We ran r²SCAN-L on neutral antisite Mo on the Ga sublattice (Mo_Ga) in Mo6PtGa (#200) (32-atom supercell, elemental reference states) (remark: doubtful: it includes the strain energy of another functional's geometry) and found that its E_form is 1.35 eV.

When the (110) HfZr4Zn surface (#123) (slab thickness = 4.4 Å) is calculated with PET-OMat-S (machine-learned potential), the surface energy is 1.30 J/m².

When neutral antisite Mn on the Rh sublattice (Mn_Rh) (next to 6 Ga and 2 Mn) in MnRh3Ga2 (#164) (36-atom supercell, elemental reference states) is calculated with PBEsol, the E_form is 1.45 eV.

We ran r²SCAN on the (101) surface of Mn3B2 (P4/mbm) (7.7 Å film) (remark: doubtful) and found that its work function is 4.17 eV.

When Re at the Si position (Re_Si) (4-fold site) in benitoite-type BaSi4O9 (1 of 8 replaced) is calculated with r²SCAN+D3(BJ)-ATM, the ΔE_sub is 6.92 eV.

When YAu2Si2 (#139) is calculated with LAK, the DOS near EF (about ±0.4 eV) is 0.231 states/eV per atom.

We ran HSE06 on Y4N2S2Se (#12) and found that its V/N is 21.7 Å^3/atom.

We ran HSE06 on a (010) slab of Sr2FeNbO6 (strontium iron niobate) (#14) (slab thickness = 5.6 Å) (remark: not the ground state) and found that its computed E_gap is 3.08 eV. In the lab, bulk Sr2FeNbO6 (cubic double perovskite, Fm-3m) shows a band gap of 2.06 eV.